Relaxed structures from a DFT study of one He atom in amorphous CaMgSi2O6

They can include metastable forms, forms that only their symmetry keeps from distorting, and reference structures, such as a clean host or a free molecule. Many lattices were held, and may come from another functional. Learned potentials proposed many of the starting structures, and made any amorphous part.

A cell of the film with one added He (11 Ca, 1 He, 11 Mg, 66 O and 22 Si atoms), relaxed in r2SCAN+rVV10:
111
Lattice="11.3417 0.0583 -0.0008 0.0587 11.3937 -0.252 0.0014 -0.2526 11.0166" pbc="T T T"
Ca 4.49 11.051 -0.21
Si 7.011 3.851 0.29
O 0.443 4.937 0.391
O 3.659 2.116 0.522
O 3.289 9.172 0.48
Ca 9.738 6.08 0.687
Ca 11.166 1.51 0.92
O 7.462 6.787 0.947
Si 4.08 7.797 0.888
Ca 8.103 0.085 1.029
O 10.783 8.397 0.994
O 5.635 3.738 1.115
O 8.252 4.261 1.329
Si 4.354 2.973 1.762
O 5.426 8.31 1.827
O 3.13 7.051 1.945
Ca 1.427 8.995 1.898
O 9.154 1.878 1.981
Mg 1.486 4.439 2
O 0.264 11.101 2.048
Si 6.927 7.591 2.198
He 2.799 0.074 2.307
O 3.387 4.067 2.411
O 0.552 2.834 2.522
Si 8.588 3.231 2.569
O 7.978 8.735 2.592
O 4.788 1.676 2.674
Mg 9.91 8.505 2.752
O 6.907 0.033 2.938
O 10.044 6.487 2.917
O 7.177 3.191 3.38
O 6.468 6.693 3.524
Si 5.59 0.63 3.632
O 1.259 5.598 3.554
Mg 3.242 5.919 3.604
Si 11.066 11.314 3.557
O 9.693 3.861 3.656
Mg 4.809 8.858 3.72
O 0.389 8.122 3.773
O 9.845 10.258 3.761
Si 11.063 2.912 3.876
Si 11.318 6.591 3.912
Mg 7.897 10.146 3.96
O 4.828 10.774 4.006
O 10.436 1.429 4.303
O 3.563 7.673 4.678
O 0.87 11.108 4.691
Si 6.818 2.89 4.92
O 6.561 8.796 4.921
O 6.039 1.466 4.992
Si 6.742 7.151 5.108
O 0.48 3.253 5.226
O 3.412 5.041 5.419
Mg 9.295 4.91 5.464
O 10.911 6.202 5.464
O 5.835 3.982 5.594
O 7.985 6.349 5.705
Ca 0.208 9.259 5.735
O 8.151 3.018 5.798
O 7.791 11.011 5.818
Mg 5.775 10.556 5.872
Mg 0.427 1.397 6.077
O 5.521 6.774 6.14
Si 4.068 7.521 6.225
Si 4.383 4.165 6.33
Ca 1.338 5.017 6.256
O 3.694 2.678 6.444
O 9.408 8.778 6.406
O 4.451 9.12 6.624
Mg 8.886 1.433 6.7
Si 8.828 10.204 6.831
O 10.121 11.206 6.878
O 4.052 0.108 7.021
O 1.855 9.714 7.217
O 3.143 6.997 7.437
Si 3.395 10.125 7.411
O 1.722 1.208 7.458
Si 3.274 1.505 7.454
O 10.538 2.349 7.454
O 9.352 4.743 7.536
Ca 9.065 7.028 7.706
Ca 7.05 3.979 7.818
O 4.746 4.619 7.841
O 7.96 10.108 8.204
O 7.884 1.878 8.316
Si 10.304 3.681 8.317
O 0.403 4.368 8.655
Ca 0.208 0.047 8.872
O 3.759 1.786 8.992
Mg 3.74 5.808 9.013
O 3.638 10.105 8.985
O 7.267 7.772 9.109
Ca 2.104 8.406 9.27
Si 7.589 9.29 9.566
Si 8.65 1.885 9.726
O 1.928 6.234 9.706
O 10.158 7.126 9.697
O 9.589 3.282 9.752
O 0.193 9.436 9.825
O 6.929 4.58 10.037
Si 1.233 4.84 10.023
O 2.567 3.834 10.085
O 9.601 0.697 10.236
Si 2.758 2.212 10.208
O 1.394 1.402 10.332
Mg 6.534 6.477 10.314
Si 10.404 8.53 10.469
O 8.946 9.332 10.537
O 6.551 10.143 10.453
O 4.622 6.749 10.583
O 7.423 2.071 10.842

A cell of the film with one added He (11 Ca, 1 He, 11 Mg, 66 O and 22 Si atoms), relaxed in r2SCAN+rVV10:
111
Lattice="11.3417 0.0583 -0.0008 0.0587 11.3937 -0.252 0.0014 -0.2526 11.0166" pbc="T T T"
Ca 4.501 11.046 -0.197
Si 7.007 3.837 0.289
O 0.443 4.952 0.381
O 3.647 2.116 0.496
O 3.298 9.178 0.486
Ca 9.736 6.072 0.681
Ca 11.188 1.505 0.922
O 7.463 6.776 0.948
Si 4.086 7.796 0.884
Ca 8.106 0.076 1.028
O 10.802 8.404 0.991
O 5.633 3.712 1.115
O 8.248 4.249 1.328
Si 4.338 2.958 1.748
O 5.432 8.302 1.822
O 3.136 7.05 1.942
Ca 1.444 8.995 1.913
O 9.165 1.865 1.979
Mg 1.489 4.462 1.986
O 0.366 11.117 2.063
Si 6.931 7.583 2.198
O 3.383 4.061 2.399
O 0.548 2.862 2.505
O 4.749 1.64 2.647
Si 8.589 3.216 2.565
O 7.981 8.726 2.593
Mg 9.914 8.506 2.739
O 6.89 0.024 2.927
O 10.047 6.488 2.909
O 7.174 3.165 3.369
O 1.261 5.611 3.549
O 6.465 6.689 3.524
Si 11.1 11.318 3.549
Si 5.567 0.615 3.616
Mg 3.245 5.918 3.601
O 9.685 3.856 3.654
Mg 4.811 8.846 3.71
O 9.847 10.288 3.692
O 0.379 8.129 3.779
Si 11.071 2.927 3.865
Si 11.316 6.596 3.91
Mg 7.904 10.15 3.951
O 4.807 10.759 3.992
O 10.471 1.435 4.286
O 3.561 7.676 4.676
O 0.861 11.095 4.72
Si 6.809 2.873 4.91
O 6.557 8.795 4.915
O 6.016 1.455 4.974
Si 6.741 7.149 5.107
O 0.481 3.272 5.218
O 3.415 5.045 5.406
Mg 9.295 4.906 5.459
O 10.908 6.205 5.462
O 5.833 3.974 5.582
O 7.983 6.345 5.704
O 8.142 2.999 5.79
Ca 0.21 9.25 5.751
O 7.779 11.009 5.819
Mg 5.762 10.551 5.855
Mg 0.424 1.41 6.063
O 5.52 6.776 6.139
Si 4.067 7.522 6.223
Si 4.38 4.162 6.316
Ca 1.344 5.032 6.253
O 3.68 2.679 6.417
O 9.396 8.779 6.383
O 4.451 9.12 6.631
Mg 8.889 1.432 6.705
Si 8.817 10.199 6.83
O 10.108 11.202 6.882
O 4.034 0.11 6.998
O 1.856 9.708 7.226
O 1.71 1.208 7.444
Si 3.26 1.509 7.43
O 10.542 2.353 7.447
O 3.139 6.992 7.43
Si 3.393 10.131 7.411
O 9.348 4.739 7.531
Ca 9.075 7.027 7.698
Ca 7.05 3.983 7.808
O 4.741 4.612 7.828
O 7.963 10.088 8.211
O 7.91 1.899 8.318
Si 10.307 3.684 8.313
O 0.404 4.38 8.642
He 5.894 0.43 8.827
Ca 0.205 0.051 8.863
O 3.74 1.813 8.962
Mg 3.734 5.799 9.008
O 3.643 10.127 8.985
O 7.283 7.749 9.11
Ca 2.116 8.417 9.276
Si 7.597 9.267 9.574
Si 8.668 1.892 9.731
O 1.926 6.248 9.698
O 10.168 7.122 9.695
O 9.607 3.288 9.758
O 0.196 9.437 9.811
O 6.921 4.566 10.037
Si 1.23 4.855 10.013
O 2.568 3.854 10.076
O 9.612 0.698 10.237
Si 2.747 2.228 10.185
O 1.376 1.431 10.308
Mg 6.533 6.464 10.315
Si 10.417 8.526 10.465
O 8.957 9.323 10.538
O 6.556 10.102 10.474
O 4.621 6.75 10.575
O 7.431 2.06 10.839

A cell of the film with one added He (11 Ca, 1 He, 11 Mg, 66 O and 22 Si atoms), relaxed in r2SCAN+rVV10:
111
Lattice="11.3417 0.0583 -0.0008 0.0587 11.3937 -0.252 0.0014 -0.2526 11.0166" pbc="T T T"
Ca 4.515 11.059 -0.193
Si 7.02 3.821 0.294
O 0.459 4.921 0.382
O 3.653 2.112 0.505
O 3.309 9.173 0.485
Ca 9.74 6.039 0.676
Ca 11.199 1.494 0.922
O 7.472 6.761 0.944
Si 4.103 7.797 0.889
Ca 8.12 0.059 1.03
O 10.82 8.403 0.985
O 5.646 3.698 1.12
O 8.259 4.23 1.335
Si 4.352 2.948 1.755
O 5.453 8.31 1.813
Ca 1.461 8.974 1.921
O 9.178 1.847 1.98
Mg 1.503 4.437 1.99
O 3.162 7.062 1.963
O 0.386 11.104 2.057
Si 6.944 7.576 2.19
O 3.4 4.053 2.405
O 0.561 2.84 2.508
Si 8.602 3.196 2.571
O 8.001 8.712 2.586
O 4.76 1.627 2.651
Mg 9.933 8.483 2.734
O 6.899 0.009 2.926
O 10.068 6.465 2.889
O 7.188 3.144 3.377
O 1.283 5.591 3.547
O 6.467 6.685 3.515
Si 11.118 11.296 3.544
Si 5.576 0.598 3.618
Mg 3.262 5.911 3.611
O 9.7 3.831 3.661
Mg 4.822 8.831 3.713
O 9.867 10.264 3.684
O 0.391 8.101 3.785
Si 11.084 2.898 3.869
Si 11.327 6.566 3.902
Mg 7.923 10.137 3.941
O 4.818 10.744 3.996
O 10.48 1.408 4.287
O 3.579 7.666 4.697
O 0.882 11.072 4.713
Si 6.821 2.852 4.917
O 6.58 8.786 4.909
O 6.026 1.436 4.979
Si 6.761 7.141 5.097
O 0.502 3.231 5.219
O 3.433 5.035 5.417
O 10.914 6.152 5.441
Mg 9.301 4.883 5.462
O 5.848 3.954 5.591
O 8.006 6.336 5.683
O 8.152 2.975 5.798
Ca 0.248 9.231 5.753
O 7.817 10.994 5.805
Mg 5.795 10.544 5.857
Mg 0.431 1.375 6.073
O 5.549 6.763 6.138
Ca 1.353 4.991 6.233
Si 4.101 7.515 6.239
Si 4.397 4.151 6.327
O 3.694 2.671 6.432
O 9.432 8.755 6.384
O 4.491 9.113 6.636
Mg 8.897 1.405 6.706
Si 8.851 10.179 6.817
O 10.142 11.184 6.871
O 4.074 0.103 7.013
O 1.897 9.703 7.226
O 1.733 1.19 7.448
Si 3.284 1.493 7.44
O 10.545 2.335 7.448
Si 3.433 10.12 7.419
O 9.347 4.724 7.533
O 3.19 6.992 7.459
He 0.429 7.354 7.644
Ca 9.051 7.014 7.704
Ca 7.054 3.939 7.823
O 4.762 4.599 7.838
O 7.986 10.073 8.19
O 7.899 1.844 8.322
Si 10.308 3.668 8.312
O 0.402 4.367 8.645
Ca 0.223 0.022 8.866
O 3.769 1.783 8.976
Mg 3.747 5.781 9.019
O 3.678 10.112 8.993
O 7.261 7.758 9.108
Ca 2.155 8.407 9.288
Si 7.599 9.274 9.56
Si 8.669 1.86 9.73
O 9.598 3.265 9.749
O 1.932 6.233 9.704
O 10.118 7.08 9.724
O 0.187 9.378 9.762
O 6.932 4.552 10.043
Si 1.238 4.836 10.011
O 2.58 3.835 10.056
O 9.626 0.677 10.239
Si 2.763 2.211 10.186
O 1.394 1.408 10.308
Mg 6.542 6.453 10.312
O 6.569 10.143 10.441
Si 10.408 8.495 10.46
O 8.955 9.311 10.534
O 4.628 6.737 10.586
O 7.44 2.043 10.844

A cell of the film with one added He (11 Ca, 1 He, 11 Mg, 66 O and 22 Si atoms), relaxed in r2SCAN+rVV10:
111
Lattice="11.3417 0.0583 -0.0008 0.0587 11.3937 -0.252 0.0014 -0.2526 11.0166" pbc="T T T"
Ca 4.479 11.063 -0.186
Si 6.992 3.848 0.288
O 0.442 4.998 0.432
O 3.634 2.129 0.515
O 3.281 9.186 0.503
Ca 9.721 6.102 0.662
Ca 11.19 1.535 0.927
O 7.453 6.798 0.938
Si 4.071 7.799 0.881
Ca 8.086 0.113 1.015
O 10.79 8.47 0.976
O 5.625 3.72 1.127
O 8.242 4.268 1.313
Si 4.331 2.97 1.764
O 5.417 8.31 1.823
O 3.128 7.033 1.929
Ca 1.434 9.038 1.914
O 9.171 1.89 1.977
Mg 1.488 4.503 2.019
O 0.378 11.161 2.077
Si 6.92 7.595 2.194
O 3.381 4.081 2.41
O 0.56 2.891 2.525
Si 8.595 3.246 2.554
O 7.97 8.737 2.596
O 4.733 1.657 2.673
Mg 9.906 8.549 2.721
O 6.868 0.028 2.908
O 10.062 6.526 2.869
O 7.187 3.19 3.363
O 6.458 6.691 3.515
Si 5.566 0.629 3.63
O 9.689 3.898 3.638
O 1.269 5.654 3.601
Mg 3.285 5.907 3.585
Si 11.096 11.357 3.558
Mg 4.807 8.862 3.715
O 9.838 10.329 3.68
O 0.37 8.176 3.771
Si 11.068 2.969 3.877
Si 11.302 6.645 3.897
Mg 7.894 10.172 3.938
O 4.814 10.774 4.023
O 10.475 1.477 4.302
O 3.565 7.661 4.665
O 0.85 11.13 4.736
Si 6.847 2.885 4.906
O 6.547 8.791 4.918
O 6.054 1.472 4.966
Si 6.734 7.146 5.1
O 0.456 3.336 5.238
O 3.442 4.971 5.37
O 10.865 6.27 5.444
Mg 9.296 4.916 5.466
O 5.894 3.999 5.588
O 7.983 6.355 5.695
O 8.186 3.002 5.777
Ca 0.197 9.284 5.758
O 7.784 11.014 5.797
Mg 5.784 10.523 5.883
Mg 0.464 1.469 6.067
Ca 1.365 5.179 6.143
O 5.513 6.756 6.13
Si 4.061 7.5 6.213
Si 4.423 4.128 6.301
O 3.852 2.591 6.401
O 9.392 8.793 6.395
Mg 8.914 1.446 6.71
O 4.451 9.079 6.653
Si 8.805 10.214 6.827
O 10.097 11.213 6.894
O 4.101 0.066 7.06
O 1.868 9.703 7.22
O 1.779 1.214 7.413
Si 3.338 1.482 7.436
O 3.095 6.942 7.38
Si 3.408 10.1 7.435
O 10.572 2.368 7.492
O 9.327 4.745 7.529
He 2.211 3.766 7.663
Ca 9.06 7.038 7.694
Ca 7.046 3.974 7.816
O 4.739 4.606 7.817
O 7.912 10.113 8.184
O 7.889 1.88 8.312
Si 10.289 3.711 8.336
O 0.324 4.456 8.726
Ca 0.206 0.092 8.848
O 3.76 1.818 8.984
Mg 3.727 5.799 8.995
O 3.631 10.089 9.011
O 7.26 7.776 9.106
Ca 2.073 8.423 9.286
Si 7.565 9.299 9.557
Si 8.644 1.894 9.729
O 1.937 6.263 9.724
O 10.154 7.163 9.69
O 9.553 3.306 9.761
O 0.171 9.48 9.787
O 6.893 4.578 10.038
O 2.54 3.86 10.095
Si 1.214 4.886 10.054
O 9.605 0.718 10.241
Si 2.748 2.238 10.195
O 1.38 1.432 10.303
Mg 6.519 6.481 10.306
O 6.53 10.15 10.449
Si 10.393 8.574 10.45
O 8.928 9.361 10.519
O 4.61 6.769 10.564
O 7.408 2.068 10.839

A cell of the film with one added He (11 Ca, 1 He, 11 Mg, 66 O and 22 Si atoms), relaxed in r2SCAN+rVV10:
111
Lattice="11.9665 0.1064 -0.1152 0.1009 10.9132 -0.0262 -0.1137 -0.0254 11.558" pbc="T T T"
Ca 3.444 1.017 0.129
Ca 7.069 3.698 0.11
O 10.807 7.52 0.074
O 8.936 1.502 0.331
O 2.113 6.458 0.738
Si 10.325 8.929 0.691
O 5.444 2.089 1.094
O 8.79 5.061 1.102
Si 5.107 8.856 1.174
Si 1.133 9.753 1.182
O 3.132 3.246 1.258
O 11.532 9.66 1.496
O 4.408 10.289 1.459
O 1.599 0.301 1.575
O 5.572 4.666 1.679
O 4.288 7.592 1.705
Si 4.671 3.344 1.806
O 9.142 8.692 1.782
Mg 5.963 0.447 1.913
O 6.543 9.12 1.927
Si 9.043 1.458 1.986
Si 2.714 7.2 2.035
O 1.975 8.702 2.148
O 7.949 0.215 2.344
O 8.301 2.868 2.396
Ca 1.284 2.301 2.522
Si 8.972 4.411 2.551
Si 7.989 9.463 2.58
O 10.428 1.227 2.682
O 10.556 4.25 2.953
O 2.526 6.452 3.406
O 4.756 3.206 3.475
Mg 6.109 4.898 3.648
He 11.233 7.576 3.61
Ca 3.085 10.167 3.636
O 5.397 0.645 3.804
O 8.2 5.08 3.814
O 7.877 9.207 4.137
O 2.902 1.543 4.195
Si 4.476 1.855 4.353
O 5.889 6.637 4.371
O 0.366 2.758 4.453
Si 11.045 3.805 4.456
O 4.687 8.961 4.63
Ca 10.693 0.843 4.925
Mg 6.267 10.108 4.856
Ca 7.991 7.096 5.141
Mg 2.048 7.199 5.063
O 11.462 5.179 5.248
O 9.896 3.026 5.292
Si 5.01 7.543 5.333
O 1.989 9.078 5.307
O 6.376 4.151 5.488
O 0.841 0.53 5.776
Mg 1.789 2.191 5.845
Mg 8.304 3.965 5.812
O 4.79 2.121 5.921
O 11.457 9.533 5.851
O 3.755 6.773 6.049
O 1.905 4.191 6.294
Si 1.033 9.935 6.276
O 9.364 8.083 6.446
Si 0.614 5.128 6.541
O 9.382 10.86 6.546
Si 5.935 3.08 6.594
O 6.101 7.977 6.561
O 1.065 6.658 6.706
O 6.34 10.569 6.721
Si 10.127 9.447 6.833
Mg 3.544 5.01 6.885
O 7.317 2.422 7.1
O 8.684 5.147 7.367
Si 5.754 9.284 7.517
Mg 7.763 0.565 7.582
O 5.012 3.864 7.716
O 2.362 1.839 7.751
O 11.75 4.785 7.791
O 4.183 9.322 7.842
O 1.495 9.813 7.853
Ca 10.395 6.938 8.034
Ca 2.599 7.712 8.102
O 10.666 9.181 8.338
Mg 3.097 0.037 8.534
O 11.731 1.894 8.648
O 6.415 5.852 8.705
Ca 9.734 2.936 8.76
Si 7.991 5.427 8.84
O 3.728 5.743 8.773
O 6.598 9.334 8.93
Si 1.343 2.053 8.991
Si 5.127 4.932 9.011
O 8.665 0.869 9.339
Ca 11.941 10.574 9.432
Si 0.298 4.751 9.485
O 8.844 6.582 9.575
O 1.488 3.608 9.675
O 0.944 6.221 9.682
O 8.094 4.097 9.773
O 4.589 0.096 9.978
O 1.858 0.92 10.039
Si 5.862 9.954 10.246
O 10.968 4.592 10.257
O 5.078 4.19 10.416
Si 8.507 0.268 10.806
Ca 3.012 4.885 11.042
O 5.324 8.69 11.146
O 9.686 9.982 11.112
O 7.072 10.687 11.127
Mg 9.659 5.802 11.172
O 1.094 9.208 11.201
Mg 0.625 7.289 11.252

A cell of the film with one added He (11 Ca, 1 He, 11 Mg, 66 O and 22 Si atoms), relaxed in r2SCAN+rVV10:
111
Lattice="11.9665 0.1064 -0.1152 0.1009 10.9132 -0.0262 -0.1137 -0.0254 11.558" pbc="T T T"
Ca 3.442 1.027 0.136
Ca 7.074 3.701 0.108
He 6.829 6.597 0.061
O 10.806 7.518 0.076
O 8.942 1.504 0.339
O 2.111 6.463 0.741
Si 10.322 8.924 0.698
O 5.447 2.096 1.097
O 8.807 5.043 1.102
Si 5.095 8.877 1.177
Si 1.127 9.759 1.19
O 3.135 3.253 1.263
O 11.527 9.654 1.506
O 4.403 10.309 1.481
O 1.588 0.31 1.58
O 5.577 4.671 1.683
O 4.285 7.604 1.702
Si 4.676 3.35 1.811
O 9.138 8.681 1.788
Mg 5.969 0.458 1.922
O 6.541 9.126 1.917
Si 9.049 1.454 1.994
Si 2.713 7.208 2.036
O 1.976 8.711 2.154
O 7.955 0.21 2.347
O 8.304 2.862 2.41
Ca 1.288 2.311 2.528
Si 8.98 4.403 2.556
Si 7.985 9.458 2.58
O 10.434 1.225 2.689
O 10.563 4.245 2.958
O 2.529 6.456 3.406
O 4.76 3.214 3.479
Mg 6.114 4.904 3.651
Ca 3.077 10.174 3.652
O 5.413 0.657 3.814
O 8.206 5.08 3.814
O 7.869 9.2 4.137
O 2.911 1.55 4.196
Si 4.484 1.863 4.359
O 5.893 6.643 4.376
O 0.372 2.76 4.463
Si 11.052 3.809 4.463
O 4.689 8.967 4.633
Ca 10.704 0.85 4.93
Mg 6.271 10.112 4.861
Mg 2.05 7.195 5.065
O 11.47 5.189 5.246
Ca 7.993 7.094 5.156
O 9.905 3.033 5.304
Si 5.012 7.549 5.336
O 1.995 9.07 5.322
O 6.379 4.156 5.491
O 0.86 0.527 5.767
Mg 1.798 2.194 5.848
Mg 8.307 3.969 5.81
O 4.791 2.131 5.928
O 11.461 9.542 5.855
O 3.759 6.777 6.051
O 1.911 4.196 6.297
Si 1.039 9.937 6.282
Si 0.618 5.131 6.545
O 9.365 8.096 6.45
O 9.387 10.872 6.55
Si 5.939 3.088 6.6
O 6.101 7.984 6.567
O 1.067 6.661 6.713
O 6.345 10.576 6.725
Si 10.129 9.458 6.837
Mg 3.549 5.015 6.891
O 7.32 2.43 7.104
O 8.68 5.164 7.356
Si 5.756 9.292 7.522
Mg 7.766 0.572 7.587
O 5.019 3.876 7.721
O 2.366 1.845 7.754
O 11.75 4.785 7.791
O 4.185 9.335 7.847
O 1.496 9.822 7.86
Ca 10.406 6.949 8.032
Ca 2.606 7.722 8.097
O 10.669 9.192 8.341
Mg 3.1 0.049 8.536
O 11.735 1.899 8.645
O 6.42 5.865 8.709
Ca 9.736 2.937 8.759
Si 7.997 5.437 8.834
O 3.733 5.754 8.777
O 6.595 9.347 8.938
Si 1.345 2.059 8.992
Si 5.133 4.944 9.015
O 8.669 0.872 9.346
Ca 11.943 10.582 9.438
Si 0.297 4.752 9.485
O 8.858 6.584 9.571
O 1.492 3.614 9.675
O 0.934 6.226 9.684
O 8.097 4.105 9.766
O 4.594 0.132 9.97
O 1.858 0.928 10.044
Si 5.855 9.981 10.246
O 10.969 4.581 10.257
O 5.082 4.203 10.42
Si 8.509 0.271 10.813
Ca 3.014 4.893 11.045
O 5.289 8.731 11.144
O 9.681 9.979 11.122
O 7.069 10.701 11.131
Mg 9.665 5.794 11.169
O 1.088 9.216 11.209
Mg 0.623 7.295 11.254

A cell of the film with one added He (11 Ca, 1 He, 11 Mg, 66 O and 22 Si atoms), relaxed in r2SCAN+rVV10:
111
Lattice="11.9665 0.1064 -0.1152 0.1009 10.9132 -0.0262 -0.1137 -0.0254 11.558" pbc="T T T"
Ca 3.446 1.035 0.141
Ca 7.071 3.715 0.12
O 10.811 7.543 0.08
O 8.94 1.524 0.348
He 11.857 2.634 0.362
O 2.116 6.48 0.736
Si 10.332 8.95 0.706
O 5.446 2.108 1.105
O 8.794 5.076 1.112
Si 5.114 8.87 1.18
Si 1.141 9.771 1.197
O 3.136 3.266 1.271
O 11.54 9.676 1.513
O 4.416 10.303 1.465
O 1.611 0.317 1.596
O 5.577 4.684 1.692
O 4.294 7.605 1.708
Si 4.676 3.364 1.818
O 9.151 8.71 1.799
Mg 5.965 0.465 1.919
O 6.55 9.128 1.935
Si 9.04 1.473 2.003
Si 2.72 7.215 2.037
O 1.986 8.718 2.156
O 7.945 0.23 2.351
O 8.297 2.885 2.41
Ca 1.306 2.315 2.548
Si 8.974 4.425 2.562
Si 7.992 9.479 2.59
O 10.418 1.235 2.707
O 10.557 4.258 2.959
O 2.531 6.463 3.406
O 4.759 3.224 3.488
Ca 3.093 10.185 3.645
Mg 6.114 4.916 3.661
O 5.4 0.662 3.811
O 8.205 5.097 3.827
O 7.881 9.227 4.149
O 2.908 1.561 4.211
Si 4.482 1.872 4.365
O 5.902 6.657 4.381
O 0.366 2.771 4.468
Si 11.049 3.823 4.464
O 4.695 8.978 4.638
Ca 10.697 0.863 4.944
Mg 6.272 10.128 4.865
Ca 8.002 7.119 5.149
Mg 2.062 7.218 5.062
O 11.472 5.206 5.24
O 9.902 3.052 5.312
Si 5.021 7.562 5.343
O 1.998 9.096 5.317
O 6.378 4.169 5.503
O 0.847 0.546 5.787
Mg 8.307 3.99 5.821
O 4.801 2.133 5.933
Mg 1.791 2.209 5.858
O 11.464 9.547 5.863
O 3.766 6.789 6.054
O 1.913 4.211 6.29
Si 1.04 9.951 6.286
Si 0.623 5.152 6.535
O 9.369 8.1 6.464
Si 5.942 3.095 6.608
O 6.108 7.998 6.572
O 9.391 10.876 6.567
O 1.078 6.679 6.703
O 6.345 10.591 6.729
Si 10.136 9.461 6.849
Mg 3.551 5.026 6.889
O 7.325 2.441 7.113
O 8.686 5.166 7.383
Si 5.759 9.306 7.526
Mg 7.769 0.58 7.598
O 5.014 3.875 7.728
O 2.362 1.863 7.764
O 11.759 4.807 7.783
O 4.188 9.344 7.851
O 1.501 9.833 7.864
Ca 10.391 6.953 8.057
Ca 2.605 7.729 8.105
O 10.677 9.195 8.353
Mg 3.098 0.058 8.545
O 11.729 1.919 8.66
Ca 9.728 2.963 8.749
O 6.41 5.868 8.71
O 3.726 5.756 8.779
Si 7.986 5.448 8.852
O 6.605 9.362 8.938
Si 1.34 2.078 9.002
Si 5.125 4.946 9.021
O 8.671 0.891 9.354
Ca 11.944 10.597 9.442
Si 0.299 4.782 9.478
O 8.828 6.608 9.59
O 1.481 3.634 9.686
O 0.946 6.253 9.677
O 8.091 4.116 9.783
O 4.592 0.115 9.989
O 1.858 0.947 10.052
O 10.957 4.64 10.237
Si 5.867 9.976 10.256
O 5.077 4.208 10.427
Si 8.512 0.291 10.82
Ca 3.011 4.9 11.05
O 9.692 10.006 11.13
O 7.075 10.709 11.138
Mg 9.654 5.83 11.181
O 5.332 8.708 11.152
O 1.097 9.234 11.213
Mg 0.628 7.314 11.252

A cell of the film with one added He (11 Ca, 1 He, 11 Mg, 66 O and 22 Si atoms), relaxed in r2SCAN+rVV10:
111
Lattice="11.9665 0.1064 -0.1152 0.1009 10.9132 -0.0262 -0.1137 -0.0254 11.558" pbc="T T T"
Ca 3.424 1.015 0.11
Ca 7.047 3.718 0.083
O 10.805 7.494 0.065
O 8.953 1.494 0.293
Si 10.323 8.905 0.682
O 2.151 6.433 0.798
O 5.444 2.1 1.069
O 8.783 5.063 1.082
O 3.116 3.232 1.24
Si 5.096 8.887 1.174
Si 1.122 9.727 1.2
O 11.52 9.621 1.517
O 4.393 10.316 1.457
O 1.578 0.283 1.576
O 5.554 4.678 1.649
O 4.307 7.62 1.738
Si 4.658 3.352 1.776
O 9.122 8.674 1.755
Mg 5.972 0.465 1.901
Si 9.074 1.466 1.947
O 6.537 9.175 1.908
Si 2.747 7.197 2.075
O 1.973 8.688 2.176
O 7.986 0.225 2.326
O 8.325 2.868 2.367
Ca 1.254 2.287 2.51
Si 8.967 4.419 2.534
O 10.474 1.264 2.627
Si 7.993 9.475 2.559
O 10.55 4.303 2.963
O 4.762 3.223 3.448
O 2.571 6.44 3.443
Mg 6.079 4.912 3.621
Ca 3.049 10.181 3.656
O 5.422 0.672 3.794
O 8.169 5.076 3.788
O 7.867 9.207 4.112
O 2.912 1.567 4.162
Si 4.484 1.875 4.329
O 5.858 6.655 4.335
O 0.363 2.792 4.451
Si 11.043 3.842 4.461
O 4.679 8.991 4.629
Mg 6.274 10.123 4.837
Ca 10.715 0.878 4.878
Ca 7.96 7.088 5.107
Mg 2.01 7.157 5.077
O 9.891 3.049 5.277
O 11.462 5.199 5.287
Si 4.993 7.561 5.31
O 1.981 9.027 5.31
O 6.349 4.185 5.477
O 0.893 0.508 5.656
Mg 1.799 2.193 5.819
Mg 8.284 3.972 5.786
O 11.449 9.57 5.827
O 4.779 2.145 5.903
O 3.749 6.785 6.046
Si 1.036 9.939 6.238
O 1.894 4.19 6.326
O 9.351 8.114 6.355
O 9.352 10.901 6.441
O 6.097 7.977 6.537
Si 5.923 3.104 6.579
Si 0.604 5.121 6.597
O 6.365 10.571 6.707
O 1.055 6.653 6.766
Si 10.084 9.489 6.762
Mg 3.546 5.012 6.875
O 7.312 2.446 7.066
O 8.645 5.198 7.312
Mg 7.773 0.594 7.539
Si 5.775 9.287 7.495
O 2.348 1.802 7.719
O 5.01 3.877 7.715
O 11.728 4.785 7.84
O 4.201 9.354 7.8
O 1.498 9.848 7.809
Ca 10.338 6.961 7.947
Ca 2.683 7.747 8.023
O 10.55 9.243 8.286
Mg 3.108 0.037 8.508
O 11.711 1.823 8.598
O 3.721 5.766 8.749
O 6.404 5.879 8.707
Ca 9.724 2.898 8.783
Si 7.978 5.429 8.805
O 6.589 9.308 8.922
Si 1.321 1.979 8.958
Si 5.116 4.954 9.007
He 0.546 8.068 9.025
O 8.661 0.846 9.31
Ca 11.918 10.529 9.418
Si 0.263 4.642 9.545
O 8.869 6.554 9.548
O 1.458 3.5 9.674
O 8.057 4.084 9.717
O 0.985 6.03 9.879
O 4.597 0.1 9.959
O 1.844 0.845 10.003
Si 5.861 9.951 10.234
O 10.914 4.45 10.281
O 5.051 4.21 10.407
Si 8.516 0.249 10.781
Ca 2.953 4.885 11.007
Mg 9.665 5.771 11.149
O 5.305 8.703 11.145
O 9.704 9.969 11.099
O 7.082 10.672 11.107
O 1.075 9.166 11.226
Mg 0.642 7.232 11.333
